Q: What does DFT (r2SCAN) give for BaIn₂PdSi [I4mm]?
A: The bare conduction-electron plasma energy E_p is 5.03 eV, the minimum principal-axis bare plasma energy ħω_p,min is 4.67 eV, the lowest plasmon energy is 11.71 eV, the α_s (opaque sample) is 43 %, the luminous transmittance of a 10 nm thick film is 22 % and the hyperbolic bandwidth is 0.00 eV.

Task: estimate the DFT (r2SCAN) result for Mg2Pt5Cu [I4/mmm].
Answer: bare conduction-electron plasma energy E_p 5.91 eV, minimum principal-axis bare plasma energy ħω_p,min 5.70 eV, −ε′/ε″ (633 nm) 0.24, α_s (opaque sample) 33 %, luminous transmittance of a 10 nm thick film 20 % and hyperbolic bandwidth 0.00 eV

Q: What does DFT (r2SCAN) give for Sr2CaRh4Sn3 [P-4m2]?
A: The bare conduction-electron plasma energy E_p is 2.94 eV, the minimum principal-axis bare plasma energy ħω_p,min is 2.82 eV, the lowest plasmon energy is 12.38 eV, the −ε′/ε″ (633 nm) is 0.03, the α_s (opaque sample) is 45 % and the luminous transmittance of a 10 nm thick film is 29 %.

Q: What does DFT (r2SCAN) give for Au₄CuInMg₂ [R3̄m]?
A: The bare conduction-electron plasma energy E_p is 7.68 eV, the minimum principal-axis bare plasma energy ħω_p,min is 7.49 eV, the −ε′/ε″ (633 nm) is 0.85, the α_s (opaque sample) is 20 %, the luminous transmittance of a 10 nm thick film is 21 % and the hyperbolic bandwidth is 0.00 eV.

Task: estimate the DFT (r2SCAN) result for MgTiTa [P4/nmm].
Answer: bare conduction-electron plasma energy E_p 3.63 eV, minimum principal-axis bare plasma energy ħω_p,min 2.68 eV, lowest plasmon energy 13.94 eV, −ε′/ε″ (633 nm) 0.65, α_s (opaque sample) 38 % and luminous transmittance of a 10 nm thick film 28 %

Q: What does DFT (r2SCAN) give for Au₂Pd₂Zn₃ [C2/m]?
A: The bare conduction-electron plasma energy E_p is 6.82 eV, the minimum principal-axis bare plasma energy ħω_p,min is 6.25 eV, the −ε′/ε″ (633 nm) is 0.89, the α_s (opaque sample) is 29 %, the luminous transmittance of a 10 nm thick film is 35 % and the hyperbolic bandwidth is 0.00 eV.

Task: estimate the DFT (r2SCAN) result for InPd₅Y₂ [I4mm].
Answer: bare conduction-electron plasma energy E_p 3.36 eV, minimum principal-axis bare plasma energy ħω_p,min 3.28 eV, lowest plasmon energy 10.95 eV, −ε′/ε″ (633 nm) 0.13, α_s (opaque sample) 41 % and luminous transmittance of a 10 nm thick film 28 %

Q: What does DFT (r2SCAN) give for Ga₂PtSc₈ [C2/m]?
A: The bare conduction-electron plasma energy E_p is 1.76 eV, the minimum principal-axis bare plasma energy ħω_p,min is 1.60 eV, the lowest plasmon energy is 13.37 eV, the −ε′/ε″ (633 nm) is 0.26, the α_s (opaque sample) is 44 % and the luminous transmittance of a 10 nm thick film is 32 %.

Q: What does DFT (r2SCAN) give for AsRhSn [P2₁/c]?
A: The bare conduction-electron plasma energy E_p is 3.72 eV, the minimum principal-axis bare plasma energy ħω_p,min is 2.74 eV, the lowest plasmon energy is 17.29 eV, the α_s (opaque sample) is 45 %, the luminous transmittance of a 10 nm thick film is 24 % and the hyperbolic bandwidth is 0.00 eV.

Task: estimate the DFT (r2SCAN) result for SeSiU [I4/mmm].
Answer: bare conduction-electron plasma energy E_p 3.24 eV, minimum principal-axis bare plasma energy ħω_p,min 0.89 eV, lowest plasmon energy 18.00 eV, α_s (opaque sample) 56 %, luminous transmittance of a 10 nm thick film 36 % and hyperbolic bandwidth 0.04 eV

Task: estimate the DFT (r2SCAN) result for ordered Pd₃Ga₀.₅Al₀.₅ [Cmmm].
Answer: bare conduction-electron plasma energy E_p 4.53 eV, minimum principal-axis bare plasma energy ħω_p,min 4.26 eV, −ε′/ε″ (633 nm) 0.25, α_s (opaque sample) 39 %, luminous transmittance of a 10 nm thick film 23 % and hyperbolic bandwidth 0.00 eV

Q: What does DFT (r2SCAN) give for In₅MoZr₆ [P2/m]?
A: The bare conduction-electron plasma energy E_p is 2.53 eV, the minimum principal-axis bare plasma energy ħω_p,min is 2.43 eV, the lowest plasmon energy is 14.53 eV, the α_s (opaque sample) is 44 %, the luminous transmittance of a 10 nm thick film is 20 % and the hyperbolic bandwidth is 0.00 eV.

Task: estimate the DFT (r2SCAN) result for AsCaIr [Cmcm].
Answer: bare conduction-electron plasma energy E_p 3.27 eV, minimum principal-axis bare plasma energy ħω_p,min 2.19 eV, lowest plasmon energy 15.22 eV, −ε′/ε″ (633 nm) 0.26, α_s (opaque sample) 49 % and luminous transmittance of a 10 nm thick film 35 %

Task: estimate the DFT (r2SCAN) result for BaGa₄Pt₂ [Immm].
Answer: bare conduction-electron plasma energy E_p 5.14 eV, minimum principal-axis bare plasma energy ħω_p,min 4.03 eV, lowest plasmon energy 12.60 eV, −ε′/ε″ (633 nm) 0.54, α_s (opaque sample) 38 % and luminous transmittance of a 10 nm thick film 35 %

Q: What does DFT (r2SCAN) give for CIrV₂ [R3m]?
A: The bare conduction-electron plasma energy E_p is 4.05 eV, the minimum principal-axis bare plasma energy ħω_p,min is 2.65 eV, the lowest plasmon energy is 12.84 eV, the −ε′/ε″ (633 nm) is 0.15, the α_s (opaque sample) is 35 % and the luminous transmittance of a 10 nm thick film is 12 %.

Task: estimate the DFT (r2SCAN) result for Sr3Ni3Si7 [Amm2].
Answer: bare conduction-electron plasma energy E_p 3.87 eV, minimum principal-axis bare plasma energy ħω_p,min 2.04 eV, lowest plasmon energy 15.01 eV, −ε′/ε″ (633 nm) 0.07, α_s (opaque sample) 43 % and luminous transmittance of a 10 nm thick film 36 %

Task: estimate the DFT (r2SCAN) result for N₈NbTi₇ [Fm3̄m].
Answer: bare conduction-electron plasma energy E_p 7.06 eV, lowest plasmon energy 2.90 eV, photon-energy span of the clear window above the plasmon 0.00 eV, −ε′/ε″ (633 nm) 4.6, α_s (opaque sample) 20 % and luminous transmittance of a 10 nm thick film 67 %

Task: estimate the DFT (r2SCAN) result for CGd₂I [P6₃/mmc].
Answer: bare conduction-electron plasma energy E_p 2.20 eV, minimum principal-axis bare plasma energy ħω_p,min 1.30 eV, lowest plasmon energy 15.28 eV, α_s (opaque sample) 67 %, luminous transmittance of a 10 nm thick film 60 % and hyperbolic bandwidth 0.00 eV

Task: estimate the r²SCAN+rVV10 result for CaLa₂O₂ [I4/mmm].
Answer: bare conduction-electron plasma energy E_p 2.72 eV, minimum principal-axis bare plasma energy ħω_p,min 1.60 eV, lowest plasmon energy 2.25 eV, photon-energy span of the clear window above the plasmon 0.00 eV, −ε′/ε″ (633 nm) 0.35 and α_s (opaque sample) 58 %

Q: What does DFT (r2SCAN) give for Ru4ZnAl5 [P4/mmm]?
A: The bare conduction-electron plasma energy E_p is 5.58 eV, the minimum principal-axis bare plasma energy ħω_p,min is 3.93 eV, the lowest plasmon energy is 21.92 eV, the α_s (opaque sample) is 42 %, the luminous transmittance of a 10 nm thick film is 35 % and the hyperbolic bandwidth is 0.00 eV.

Q: What does DFT (r2SCAN) give for Ag₆GaZn [P1̄]?
A: The bare conduction-electron plasma energy E_p is 6.97 eV, the minimum principal-axis bare plasma energy ħω_p,min is 6.09 eV, the lowest plasmon energy is 7.40 eV, the −ε′/ε″ (633 nm) is 2.0, the α_s (opaque sample) is 19 % and the luminous transmittance of a 10 nm thick film is 37 %.

Q: What does DFT (r2SCAN) give for NiPdSi₂Y [I4̄m2]?
A: The bare conduction-electron plasma energy E_p is 5.22 eV, the minimum principal-axis bare plasma energy ħω_p,min is 4.51 eV, the lowest plasmon energy is 16.43 eV, the −ε′/ε″ (633 nm) is 0.30, the α_s (opaque sample) is 41 % and the luminous transmittance of a 10 nm thick film is 42 %.

Q: What does DFT (r2SCAN) give for Al₃AuPt₂Zr₃ [P6̄2m]?
A: The bare conduction-electron plasma energy E_p is 2.76 eV, the minimum principal-axis bare plasma energy ħω_p,min is 2.02 eV, the lowest plasmon energy is 16.44 eV, the α_s (opaque sample) is 43 %, the luminous transmittance of a 10 nm thick film is 18 % and the hyperbolic bandwidth is 0.00 eV.

Task: estimate the DFT (r2SCAN) result for Cu₃Hf₈Rh [P4/mmm].
Answer: bare conduction-electron plasma energy E_p 3.32 eV, minimum principal-axis bare plasma energy ħω_p,min 1.85 eV, lowest plasmon energy 15.99 eV, α_s (opaque sample) 42 %, luminous transmittance of a 10 nm thick film 22 % and hyperbolic bandwidth 0.00 eV

Q: What does DFT (r2SCAN) give for C₃Mo₂ScTi [Cm]?
A: The bare conduction-electron plasma energy E_p is 3.39 eV, the minimum principal-axis bare plasma energy ħω_p,min is 3.14 eV, the lowest plasmon energy is 19.70 eV, the α_s (opaque sample) is 46 %, the luminous transmittance of a 10 nm thick film is 24 % and the hyperbolic bandwidth is 0.00 eV.

Task: estimate the DFT (r2SCAN) result for AuLaMgSn [F4̄3m].
Answer: bare conduction-electron plasma energy E_p 2.53 eV, lowest plasmon energy 12.17 eV, −ε′/ε″ (633 nm) 0.30, α_s (opaque sample) 35 %, luminous transmittance of a 10 nm thick film 25 % and average interband contribution to Im(ε) in the 800–2500 nm range 46

Q: What does DFT (r2SCAN) give for CHf₂ [Pnma]?
A: The bare conduction-electron plasma energy E_p is 3.33 eV, the minimum principal-axis bare plasma energy ħω_p,min is 2.67 eV, the lowest plasmon energy is 18.43 eV, the α_s (opaque sample) is 52 %, the luminous transmittance of a 10 nm thick film is 42 % and the hyperbolic bandwidth is 0.00 eV.

Task: estimate the DFT (r2SCAN) result for La₂PdSi₃ [Imm2].
Answer: bare conduction-electron plasma energy E_p 3.06 eV, minimum principal-axis bare plasma energy ħω_p,min 2.84 eV, lowest plasmon energy 13.48 eV, α_s (opaque sample) 49 %, luminous transmittance of a 10 nm thick film 26 % and hyperbolic bandwidth 0.00 eV

Q: What does DFT (r2SCAN) give for Al₇Cu [Fm3̄m]?
A: The bare conduction-electron plasma energy E_p is 8.19 eV, the lowest plasmon energy is 16.14 eV, the −ε′/ε″ (633 nm) is 1.1, the α_s (opaque sample) is 13 %, the luminous transmittance of a 10 nm thick film is 9 % and the average interband contribution to Im(ε) in the 800–2500 nm range is 107.

Q: What does DFT (r2SCAN) give for Cu₂ZnZr₃ [P4/mmm]?
A: The bare conduction-electron plasma energy E_p is 3.33 eV, the minimum principal-axis bare plasma energy ħω_p,min is 3.02 eV, the lowest plasmon energy is 14.67 eV, the −ε′/ε″ (633 nm) is 0.08, the α_s (opaque sample) is 43 % and the luminous transmittance of a 10 nm thick film is 26 %.

Task: estimate the DFT (r2SCAN) result for Rh₃Si₂Sr [Imma].
Answer: bare conduction-electron plasma energy E_p 4.14 eV, minimum principal-axis bare plasma energy ħω_p,min 2.11 eV, lowest plasmon energy 16.91 eV, −ε′/ε″ (633 nm) 0.02, α_s (opaque sample) 45 % and luminous transmittance of a 10 nm thick film 29 %

Q: What does DFT (r2SCAN) give for Ca4AgZn [P4/mmm]?
A: The bare conduction-electron plasma energy E_p is 4.43 eV, the minimum principal-axis bare plasma energy ħω_p,min is 4.29 eV, the lowest plasmon energy is 9.78 eV, the −ε′/ε″ (633 nm) is 2.2, the α_s (opaque sample) is 27 % and the luminous transmittance of a 10 nm thick film is 60 %.